Simulation summary

formula, space group, case, method, remark, smallest-magnitude principal value of the ¹⁷O hyperfine tensor [MHz], oxygen-17 hyperfine interaction tensor eigenvalue with the middle absolute value [MHz], ¹⁷O A-tensor eigenvalue of largest magnitude [MHz], core spin-polarisation contribution to A_iso(¹⁷O) [MHz]
m-HfO2, -, "nearest-neighbor Cu_i–N_O pair, charge -1, spin 1/2, on the O site with 4 Hf at a mean 2.20 Å, about C1 symmetry, nucleus: O with 4 Hf at 2.06 to 2.34 Å and 1 Cu at 2.24 Å, 2.24 Å from the atom with the most spin", HSE06, this charge is never the stable one, -33.6, -33.8, -61.8, 6.92
wurtzite ZnO, "P63mc, No. 186", "nearest-neighbor Na_Zn–Ag_Zn pair, charge 0, spin 1, about Cs symmetry, nucleus: O with 3 Zn at 1.96 to 1.97 Å and 1 Ag at 2.13 Å, 2.13 Å from the atom with the most spin", HSE06, -, -4.88, 5.12, -8.69, 5.92
HfZrO4, "Pc, No. 7", "nearest-neighbor C_O–Al_Hf pair, polar orthorhombic phase, Hf and Zr in alternate (001) planes, charge 0, spin 1/2, on the O site with 2 Hf and 1 Zr at a mean 2.11 Å, about C1 symmetry, nucleus: O with 1 Hf at 2.03 Å and 2 Zr at 2.04 to 2.13 Å, 3.06 Å from the atom with the most spin", HSE06, -, -8.18, -8.21, -14.0, 1.28
α-Al2O3, -, "point defect Sc_Al, charge +1, spin 1/2, about C1 symmetry, nucleus: O with 3 Al at 1.86 to 2.01 Å, with the most spin", HSE06, -, 49.8, 50.2, -241, 81.5
periclase (MgO), -, "nearest-neighbor Ti_Mg–B_Mg pair, charge +1, spin 1, about C1 symmetry, nucleus: O with 1 B at 1.39 Å, 3 Mg at 2.11 to 2.26 Å and 1 Ti at 2.25 Å, 2.25 Å from the atom with the most spin", HSE06, -, -1.68, -3.50, -4.31, 0.34
monoclinic ZrO2, "P21/c, No. 14", "nearest-neighbor Mg_Zr–Cl_O pair, charge 0, spin 1/2, on the O site with 3 Zr at a mean 2.09 Å, about C1 symmetry, nucleus: O with 3 Zr at 2.06 to 2.17 Å, 2.56 Å from the atom with the most spin", HSE06, this charge is never the stable one, -0.49, -0.88, -42.1, 11.6
A-type La2O3, -, "point defect Mn_La, charge +1, spin 3/2, about Cs symmetry, nucleus: O with 1 Mn at 1.83 Å and 3 La at 2.54 to 2.61 Å, 1.83 Å from the atom with the most spin", HSE06, this charge is never the stable one, -2.95, -11.1, -18.0, 2.41
cubic Y2O3, Ia-3, "F on O's site next to interstitial H, charge -1, spin 1/2, about C1 symmetry, nucleus: O with 4 Y at 2.22 to 2.28 Å, 4.02 Å from the atom with the most spin", HSE06, -, -11.6, -12.0, -22.3, 2.19
alpha-quartz SiO2, -, "nearest-neighbor Li_i–Al_Si pair, charge +1, spin 1/2, about C1 symmetry, nucleus: O with 2 Si at 1.60 to 1.64 Å, 2.52 Å from the atom with the most spin", HSE06, "HSE06, which gave the structure, may spread the hole too far", 2.48, 2.70, -47.3, 13.7
beta-Ga2O3, "C2/m, No. 12", "nearest-neighbor In_Ga–Fe_Ga pair, charge +1, spin 2, on the Ga site with 6 O at a mean 2.00 Å and the Ga site with 6 O at a mean 2.00 Å, about C1 symmetry, nucleus: O with 1 Fe at 1.85 Å and 2 Ga at 1.88 to 2.01 Å, 1.85 Å from the atom with the most spin", HSE06, the ground state is unsure, -2.86, -8.69, -15.3, 1.47
ZrSiO4, "I41/amd, No. 141", "nearest-neighbor V_O–Al_Si pair, charge +2, spin 1/2, about C1 symmetry, nucleus: O with 1 Si at 1.62 Å and 2 Zr at 2.14 to 2.28 Å, 2.61 Å from the atom with the most spin", HSE06, -, -5.03, -5.20, -21.6, 4.17
zircon-type HfSiO4, -, "nearest-neighbor Ti_Hf–F_O pair, charge -1, spin 1, about Cs symmetry, nucleus: O with 1 Si at 1.60 Å, 1 Ti at 2.11 Å and 1 Hf at 2.13 Å, 2.11 Å from the atom with the most spin", HSE06, -, 4.95, 5.40, 5.58, 0.23
bixbyite In2O3, "Ia-3, No. 206", "nearest-neighbor V_In–W_In pair, charge +1, spin 1/2, on the In site with 6 O at a mean 2.18 Å and the In site with 6 O at a mean 2.19 Å, about C1 symmetry, nucleus: O with 3 In at 2.16 to 2.30 Å, with the most spin", HSE06, this charge is never the stable one, 83.8, 84.4, -302, 111
rutile GeO2, "P42/mnm, No. 136", "point defect Zn_Ge, charge +1, spin 3/2, about C2h symmetry, nucleus: O with 2 Ge at 1.93 to 1.95 Å and 1 Zn at 2.06 Å, with the most spin, mean of 2 alike", HSE06, -, 24.2, 24.6, -100, 35.6
rutile (TiO2), -, "point defect Ag_Ti, charge -2, spin 1/2, about C2h symmetry, nucleus: O with 2 Ti at 1.85 Å and 1 Ag at 2.12 Å, 2.12 Å from the atom with the most spin, mean of 2 alike", HSE06, -, -34.5, -35.0, -56.6, 5.61